Simulation summary

At the DFT-r2SCAN level, HfTiSn2C4 [P3m1] (-1% biaxial strain in the (11-20) plane) (remark: without LO-TO splitting) shows a maximum zone-center phonon frequency (no LO-TO splitting) of 749 cm-1.

According to DFT-HSE06, MoYSi [P4/nmm] has an atomic volume of 19.2 Å³ per atom.

According to PBEsol+U, Tl2MnSnTe4 [I-42m] has a highest spin moment of any atom of 4.532 Bohr magnetons.

According to rev-vdW-DF2, LaHf2Zn3In6 [C2/m] has an electronic DOS in a window of about ±0.4 eV centered on the Fermi energy of 0.384 states/eV per atom.